DFT results

Crystal & Symmetry & System & Theory & Remark & Energy of substitution [eV] \\
\hline
Mo$_{4}$InGeC$_{2}$ & P-6m2 & substitutional Cl impurity at the C site, on 1 of 8 sublattice sites & HSE06 hybrid DFT & - & 2.91 \\
SrGa$_{2}$Te$_{4}$ & Cccm & substitutional Ag impurity at the Sr site, on 1 of 4 sublattice sites & r2SCAN+SOC & doubtful: it includes the strain energy of another functional's geometry & 4.89 \\